Simulation summary

1. SbAs9Cl26 (P1), gap: HSE06, wavelength: 589, thickness: 500: r²SCAN with independent particles and HSE06's gap absorption coefficient at 589 nm 0.00 per μm, limiting solar efficiency of a film 500 nm thick 13.8 %, electronic permittivity by independent particles 3.88
2. Sr3AgCu2O6 (Cmcm), gap: own, wavelength: 589, thickness: 50: r²SCAN+U with independent particles and r²SCAN+U's gap absorption coefficient at 589 nm 3.25 per μm, limiting solar efficiency of a film 50 nm thick 17.0 %, electronic permittivity by independent particles 7.36